First-principles data

formula  case  functional  remark  50 eV total electron ionisation (EI) cross-section [Å²]  70 eV total electron ionisation (EI) cross-section [Å²]  100 eV total electron ionisation (EI) cross-section [Å²]  200 eV total electron ionisation (EI) cross-section [Å²]  500 eV total electron ionisation (EI) cross-section [Å²]  1000 eV total electron ionisation (EI) cross-section [Å²]
gaseous LaBr  name: lanthanum monobromide  binary-encounter-Bethe (BEB) theory on Hartree-Fock orbitals with an ωB97M-V threshold  not checked against measurements; its ionization threshold is unsure; Hartree-Fock's electronic state may differ from DFT's; a ground state's spin is unsure; spin-contaminated  12.5  11.9  10.7  7.66  4.17  2.46
gaseous Mo(CO)(NH3)  name: ammine(carbonyl)molybdenum  binary-encounter-Bethe (BEB) theory on Hartree-Fock orbitals with an ωB97M-V threshold  not checked against measurements; Hartree-Fock's electronic state may differ from DFT's  11.9  12.5  12.1  9.69  5.77  3.52
gaseous SiMe  name: methylsilicon  binary-encounter-Bethe (BEB) theory on Hartree-Fock orbitals with an ωB97M-V threshold  not checked against measurements  7.39  7.29  6.69  4.91  2.71  1.60
gaseous Sn(NEtMe)4  name: tetrakis(ethylmethylamido)tin  binary-encounter-Bethe (BEB) theory on Hartree-Fock orbitals with an ωB97M-V threshold  not checked against measurements  41.4  44.3  43.3  34.4  20.2  12.2
gaseous BH2(NH3)  name: amminedihydridoboron  binary-encounter-Bethe (BEB) theory on Hartree-Fock orbitals with an ωB97M-V threshold  not checked against measurements  6.55  6.64  6.24  4.75  2.71  1.63
gaseous HfS  name: hafnium monosulfide  binary-encounter-Bethe (BEB) theory on Hartree-Fock orbitals with an ωB97M-V threshold  not checked against measurements; Hartree-Fock's electronic state may differ from DFT's  10.2  9.87  8.96  6.52  3.60  2.13
gaseous ZrOCl  name: chlorooxozirconium  binary-encounter-Bethe (BEB) theory on Hartree-Fock orbitals with an ωB97M-V threshold  not checked against measurements; Hartree-Fock's electronic state may differ from DFT's  8.75  9.15  8.88  7.07  4.17  2.54
gaseous Ta(NtBu)Cl  name: (tert-butylimido)chlorotantalum  binary-encounter-Bethe (BEB) theory on Hartree-Fock orbitals with an ωB97M-V threshold  not checked against measurements; Hartree-Fock's electronic state may differ from DFT's; spin-contaminated  19.9  20.8  20.1  15.7  9.16  5.54
gaseous OsMe3  name: trimethylosmium  binary-encounter-Bethe (BEB) theory on Hartree-Fock orbitals with an ωB97M-V threshold  not checked against measurements; Hartree-Fock's electronic state may differ from DFT's  15.4  16.1  15.5  12.2  7.09  4.28
gaseous Ir(hfac)  name: (hexafluoroacetylacetonato)iridium  binary-encounter-Bethe (BEB) theory on Hartree-Fock orbitals with an ωB97M-V threshold  not checked against measurements; Hartree-Fock's electronic state may differ from DFT's  17.9  20.5  21.4  18.9  12.1  7.66
gaseous BCl(OtBu)  name: (tert-butoxo)chloroboron  binary-encounter-Bethe (BEB) theory on Hartree-Fock orbitals with an ωB97M-V threshold  not checked against measurements  14.9  16.1  15.8  12.7  7.48  4.55
gaseous Ir(thd)(CO)  name: carbonyl(2,2,6,6-tetramethyl-3,5-heptanedionato)iridium  binary-encounter-Bethe (BEB) theory on Hartree-Fock orbitals with an ωB97M-V threshold  not checked against measurements; Hartree-Fock's electronic state may differ from DFT's  34.2  36.9  36.6  29.8  17.9  10.9
gaseous W(OH)3  name: trihydroxotungsten  binary-encounter-Bethe (BEB) theory on Hartree-Fock orbitals with an ωB97M-V threshold  not checked against measurements; Hartree-Fock's electronic state may differ from DFT's; a ground state's spin is unsure  9.48  10.3  10.4  8.75  5.40  3.34
gaseous Lu(OH)  name: hydroxolutetium  binary-encounter-Bethe (BEB) theory on Hartree-Fock orbitals with an ωB97M-V threshold  not checked against measurements; Hartree-Fock's electronic state may differ from DFT's  6.73  6.83  6.56  5.37  3.49  2.31
gaseous Nb(NEt2)3  name: tris(diethylamido)niobium  binary-encounter-Bethe (BEB) theory on Hartree-Fock orbitals with an ωB97M-V threshold  not checked against measurements; Hartree-Fock's electronic state may differ from DFT's  41.5  44.1  43.0  34.2  20.1  12.2
gaseous RhCp(PMe3)  name: (cyclopentadienyl)(trimethylphosphine)rhodium  binary-encounter-Bethe (BEB) theory on Hartree-Fock orbitals with an ωB97M-V threshold  not checked against measurements; Hartree-Fock's electronic state may differ from DFT's; a ground state's spin is unsure  27.9  29.4  28.5  22.5  13.2  8.01
gaseous Ir(Me-amd)(CO)2  name: dicarbonyl(N,N'-dimethylacetamidinato)iridium  binary-encounter-Bethe (BEB) theory on Hartree-Fock orbitals with an ωB97M-V threshold  not checked against measurements; Hartree-Fock's electronic state may differ from DFT's  22.4  24.3  24.2  19.9  12.0  7.39
gaseous GaMe(SMe)  name: (methanethiolato)(methyl)gallium  binary-encounter-Bethe (BEB) theory on Hartree-Fock orbitals with an ωB97M-V threshold  not checked against measurements  12.6  13.0  12.4  9.65  5.71  3.51
gaseous GaH(OtBu)  name: (tert-butoxo)hydridogallium  binary-encounter-Bethe (BEB) theory on Hartree-Fock orbitals with an ωB97M-V threshold  not checked against measurements  14.1  15.2  14.9  12.1  7.37  4.57
gaseous Bi(OMe)2  name: dimethoxobismuth  binary-encounter-Bethe (BEB) theory on Hartree-Fock orbitals with an ωB97M-V threshold  not checked against measurements  12.0  12.8  12.6  10.1  5.98  3.64
gaseous Ir(EtCp)(cod)  name: (1,5-cyclooctadiene)(ethylcyclopentadienyl)iridium  binary-encounter-Bethe (BEB) theory on Hartree-Fock orbitals with an ωB97M-V threshold  not checked against measurements; Hartree-Fock's electronic state may differ from DFT's  39.1  41.4  40.3  31.9  18.7  11.4
gaseous GaMe(NHMe)  name: methyl(methylamido)gallium  binary-encounter-Bethe (BEB) theory on Hartree-Fock orbitals with an ωB97M-V threshold  not checked against measurements  10.8  11.4  11.1  8.89  5.40  3.36
gaseous Sr(C5Me5)  name: (pentamethylcyclopentadienyl)strontium  binary-encounter-Bethe (BEB) theory on Hartree-Fock orbitals with an ωB97M-V threshold  not checked against measurements  28.8  29.3  27.7  21.2  12.1  7.28
gaseous MoO(OMe)2  name: dimethoxooxomolybdenum  binary-encounter-Bethe (BEB) theory on Hartree-Fock orbitals with an ωB97M-V threshold  not checked against measurements; Hartree-Fock's electronic state may differ from DFT's; a ground state's spin is unsure  12.9  14.1  14.2  11.9  7.26  4.48
gaseous Mo(OEt)  name: ethoxomolybdenum  binary-encounter-Bethe (BEB) theory on Hartree-Fock orbitals with an ωB97M-V threshold  not checked against measurements; Hartree-Fock's electronic state may differ from DFT's  11.9  12.5  12.2  9.83  5.84  3.56
gaseous PS  name: phosphorus monosulfide  binary-encounter-Bethe (BEB) theory on Hartree-Fock orbitals with an ωB97M-V threshold  not checked against measurements  7.21  7.18  6.61  4.85  2.67  1.58
gaseous Ta(NMe2)5  name: pentakis(dimethylamido)tantalum (PDMAT)  binary-encounter-Bethe (BEB) theory on Hartree-Fock orbitals with an ωB97M-V threshold  not checked against measurements; Hartree-Fock's electronic state may differ from DFT's  40.5  43.3  42.4  33.9  20.0  12.1
gaseous TaH4  name: tantalum tetrahydride  binary-encounter-Bethe (BEB) theory on Hartree-Fock orbitals with an ωB97M-V threshold  not checked against measurements; Hartree-Fock's electronic state may differ from DFT's  6.94  7.00  6.57  4.99  2.85  1.71
gaseous MoCp2Me2  name: bis(cyclopentadienyl)dimethylmolybdenum  binary-encounter-Bethe (BEB) theory on Hartree-Fock orbitals with an ωB97M-V threshold  not checked against measurements; Hartree-Fock's electronic state may differ from DFT's  32.5  34.1  33.0  25.9  15.1  9.15
gaseous SiMe2(iPr)  name: isopropyldimethylsilicon  binary-encounter-Bethe (BEB) theory on Hartree-Fock orbitals with an ωB97M-V threshold  not checked against measurements  16.8  17.6  16.9  13.1  7.53  4.53
gaseous In(MeCp)Me2  name: dimethyl(methylcyclopentadienyl)indium  binary-encounter-Bethe (BEB) theory on Hartree-Fock orbitals with an ωB97M-V threshold  not checked against measurements  22.7  23.9  23.2  18.5  10.9  6.65
gaseous W(CO)2(PH3)  name: dicarbonyl(phosphine)tungsten  binary-encounter-Bethe (BEB) theory on Hartree-Fock orbitals with an ωB97M-V threshold  not checked against measurements; Hartree-Fock's electronic state may differ from DFT's  16.8  17.5  16.9  13.3  7.83  4.75